Simulation summary

Within transition-state theory on optB88-vdW//r2SCAN+rVV10, methoxytrimethylsilane adsorbed on methylated amorphous SiO2 (a model of SiOCH), with 2.8 Si-CH3 and 1.4 OH per nm² (1.45 nm² cell, gas at 10 Pa) (remark: not checked against measurements; one patch of a glass that a learned potential made; the slab may have a lower form) is found to have a log10 of the equilibrium fractional coverage of the molecular (non-dissociated) precursor state at 250 °C, ignoring its reactions of -4.4.